crystal, space group, case, method, remark, highest-frequency Γ mode without LO–TO splitting [1/cm]
Zr7Cr, Cmmm, -, DFT-HSE06, without LO-TO splitting, 214
MgSc2O, "R-3m, #166", -, DFT-r2SCAN, without LO-TO splitting, 424
InB3Sb2As2, "Amm2, #38", -, DFT-r2SCAN, without LO-TO splitting, 609
ordered YScSe1.5S0.5, "Pm, #6", -1% biaxial strain in the (001) plane, DFT-r2SCAN, without LO-TO splitting, 328